| compound | symmetry | case | theory | remark | result |
|---|---|---|---|---|---|
| Ba3Bi4O12 | Im-3 | - | DFT (r2SCAN) | doubtful | density of states within about 0.4 eV of the Fermi level 0.073 states/eV per atom |
| W-Ru-Al compound WRu6Al5 | Cmmm, orthorhombic | neutral W antisite on the Al site (W_Al) (site 3 of 3), periodic cell with 36 atoms | DFT (r2SCAN) | - | density of states within about 0.4 eV of the Fermi level 0.390 states/eV per atom |
| CsTeSe3 | P21/c, monoclinic | - | HISS | - | calculated smallest direct gap 2.086 eV |
| calcium iridium oxide Ca5Ir3O12 | P-62m, hexagonal | - | rev-vdW-DF2 | - | density of states within about 0.4 eV of the Fermi level 0.535 states/eV per atom |
| cubic CaZrF6 | Fm-3m | (110) surface, 12.0 Å film | DFT (r2SCAN) | - | surface energy 0.58 J/m2 |
| B5P2AsBi2 | P1, triclinic | - | HSE03 | - | bulk modulus 128 GPa |
| In2AlGa2As4Sb | Cm, monoclinic | - | hybrid DFT (HSE06) | - | calculated band gap 0.94 eV |
| NbMoS2Se2 | Imm2, orthorhombic | - | HSEsol | - | density of states within about 0.4 eV of the Fermi level 0.268 states/eV per atom |